compound	symmetry	case	functional	result
ordered In₀.₇₅Al₀.₂₅As	P4̄3m	chlorine at an interstitial site	the study of a defect (r²SCAN+rVV10, against HSE06's band edges)	mid-gap defect formation energy in the most favourable chemical-potential limit 2.69 eV; interstitial formation energy at mid-gap (elemental reference) 0.62 eV
Rb2LiVO4	Cmc21	interstitial H	the study of a defect (r²SCAN, against HSE06's band edges)	mid-gap defect formation energy in the most favourable chemical-potential limit 1.21 eV